First-principles data

NaSrAs [F-43m, cubic]; TM; m_e*: 0.19 m0
CsRbAuSb [P21/m, monoclinic]; SevenNet-0+D3(BJ) (machine-learned potential) (remark: doubtful: it relaxed to a cell whose proportions differ from the given one's by over 8%; without LO-TO splitting); top zone-centre optical mode: 172 cm⁻¹
Mo2AsP [Pmn21, orthorhombic]; r²SCAN; enthalpy of formation: -0.44 eV atom⁻¹
SrTl2O2 [R-3m, rhombohedral]; HSE06+D3(BJ); volume per atom: 19.8 Å³ per atom
Li10N3Br [P-6m2, hexagonal], +1% biaxial strain in the (0001) plane; MACE-MPA-0+D3(BJ) (machine-learned potential); E_strain: 0.900 meV atom⁻¹; ⟨σ_∥⟩ (tension positive): 1.145 GPa
Mg2SSe [I-42d]; r²SCAN (remark: without LO-TO splitting); top zone-centre optical mode: 337 cm⁻¹
Pd3FeZn2 [P4/mmm, tetragonal]; r²SCAN; total magnetic moment per atom: 0.61 Bohr magnetons per atom
Ag4Al3 [Immm, orthorhombic], +2% biaxial strain in the (001) plane, other dimensions held; HISS; near-Fermi-level density of states (DOS, window half-width ≈ 0.2 eV): 0.232 states/eV per atom; E_strain: 7.504 meV atom⁻¹; ⟨σ_∥⟩ (tension positive): 3.333 GPa
V4CN [P-3m1]; HSE (remark: without LO-TO splitting); top zone-centre optical mode: 709 cm⁻¹
SrAl2Te4 [P4/nbm, tetragonal], -3% biaxial strain in the (110) plane, other dimensions held; r²SCAN; average nearest-neighbor distance: 2.728 Å; shortest Sr nearest-neighbour distance: 3.435 Å; longest Sr–neighbour distance in the first coordination sphere: 3.487 Å
Sn7Si [R3m, rhombohedral], +1.5% biaxial strain in the (11-20) plane; HSE; E_strain: 4.517 meV atom⁻¹; ⟨σ_∥⟩ (tension positive): 1.445 GPa
MgIn2SnAs4 [I-42m, tetragonal], at 1 GPa; GGA-PBEsol; volume per atom: 27.3 Å³ per atom
K4HClBr2 [P2/m, monoclinic], +0.75% biaxial strain in the (001) plane; PET-MAD-S 1.6 (machine-learned potential); E_strain: 0.284 meV atom⁻¹; ⟨σ_∥⟩ (tension positive): 0.189 GPa
Sr3BPO3 [P63/mmc]; MS-PBEl; calculated band-gap energy: 2.60 eV
cubic BAs, +1.12% shear strain between [110] and [001]; GGA-PBEsol; calculated band-gap energy: 1.04 eV [measured: unstrained BAs (zincblende, F-43m): band gap 1.82 eV]
YbCu2Si2 [I4/mmm]; HSE; volume per atom: 16.1 Å³ per atom
Zr2SnPtSe4Te4 [Cm, monoclinic]; BEEF-vdW; enthalpy of formation: -0.65 eV atom⁻¹
Mg3BeN2O [P4/mmm]; GGA-PBEsol; m_e*: 0.24 m0
LaTa2Ir2 [Fmmm, orthorhombic]; MACE-MPA-0 (machine-learned potential); volume per atom: 21.7 Å³ per atom
FeIr3 [P4/mmm]; GGA-PBEsol; near-Fermi-level density of states (DOS, window half-width ≈ 0.4 eV): 1.087 states/eV per atom; maximum spin magnetic moment on a single atom: 2.296 Bohr magnetons
AcSCl [F-43m, cubic], +1% biaxial strain in the (111) plane; HSE12; calculated band-gap energy: 5.08 eV
Y2Rh3Ge [R-3m]; r²SCAN; ρ_0 × λ (∥ c): 8.250 10⁻¹⁶ Ω m²
Th4N4Br3Cl [I4mm, tetragonal]; GGA-PBEsol; m_h* (harmonic average over directions): 1.001 m0; isotropic shear modulus μ (Hill approximation): 41.99 GPa; Young's modulus (Voigt–Reuss–Hill average): 104.7 GPa; largest normal-mode wavenumber at the simulation cell's Brillouin-zone center: 656.8 cm⁻¹; alloy formation enthalpy from the P4/nmm parent compounds ThNCl and ThNBr: 4.784 meV atom⁻¹; Poisson's ratio (Voigt–Reuss–Hill average): 0.246
MoPt2-type VPt2 [Immm], -0.75% biaxial strain in the (010) plane; r²SCAN; longest V–neighbour distance in the first coordination sphere: 2.815 Å; strain perpendicular to the (010) plane: 0.874 %